{"compound": "Al3PtTiW", "space_group": "#38", "system": "-1% uniaxial strain parallel to [010]", "method": "PET-MAD-S 1.6 (machine-learned potential)", "volume [Å³ per atom]": 15.1}
{"compound": "GaS", "space_group": "#58", "system": "+2% uniaxial strain parallel to [100]", "method": "r2SCAN", "strain energy [meV per atom]": 0.438, "uniaxial normal stress (compression negative) [GPa]": 0.324}
{"compound": "AgNbZn2", "space_group": "#123", "method": "r2SCAN", "calculated band gap [eV]": 0.00}
{"compound": "GePb3S3Se", "space_group": "#160", "method": "HSE06", "calculated band gap [eV]": 0.78}
{"compound": "Ga2InN4Sc", "space_group": "#166", "method": "r2SCAN", "calculated band gap [eV]": 1.85}
{"compound": "TiNiSi4", "space_group": "R-3m", "system": "+1.5% uniaxial strain along [11-20]", "method": "WC", "density of states within about 0.2 eV of the Fermi energy [states/eV per atom]": 0.360}
{"compound": "LaYCu2O4", "space_group": "P-3m1", "system": "1 + 1 superlattice", "method": "PBEsol", "volume [Å³ per atom]": 16.4}
{"compound": "orthorhombic B2Os", "space_group": "#59", "system": "pressure: 1.5 GPa", "method": "r2SCAN", "density of states within about 0.2 eV of the Fermi energy [states/eV per atom]": 0.185, "direction-averaged ω_p [eV]": 4.620, "direction-averaged ρλ [10⁻¹⁶ Ω m²]": 15.66}
{"compound": "AlAu2InPt2Ti2", "space_group": "#115", "system": "fixed Ti2Pt2Cu2InAl cell", "method": "r2SCAN", "mean nearest-neighbour (NN) spacing [Å]": 2.648, "average of the 13 shortest interatomic distances from the Au site [Å]": 2.831}
{"compound": "BaMg5P4", "space_group": "#164", "system": "+1.5% uniaxial strain parallel to [1-100]", "method": "r2SCAN", "volume [Å³ per atom]": 22.3}
{"compound": "C4Ti2VW", "space_group": "#25", "method": "r2SCAN-L", "remark": "doubtful: it includes the strain energy of another functional's geometry", "E_f [eV atom⁻¹]": -0.20}
{"compound": "BrCl5Cs2Po", "space_group": "#107", "system": "+3% (100) biaxial strain, out-of-plane dimension fixed", "method": "LDA", "strain energy [meV per atom]": 6.620, "mean biaxial stress (tension positive) [GPa]": 1.056}
{"compound": "InPt2Zn", "space_group": "#25", "system": "fixed MgPt2In cell", "method": "PBEsol", "lowest Γ-point phonon frequency excluding acoustic modes (imaginary reported as negative) [cm-1]": 31.18}
{"compound": "CsLiS", "space_group": "P63/mmc", "method": "PBEsol", "density [g cm⁻³]": 3.554, "mean nearest-neighbour (NN) spacing [Å]": 2.817, "cell parameter a [Å]": 4.238, "c [Å]": 10.33, "average of the 3 shortest interatomic distances from the Li site [Å]": 2.447}
{"compound": "Au2Cs2Te4Th", "space_group": "#12", "method": "HSE06", "calculated band gap [eV]": 1.37}
{"compound": "CaH8Sr3", "space_group": "#139", "method": "SevenNet-0 (machine-learned potential)", "bulk elastic modulus [GPa]": 35}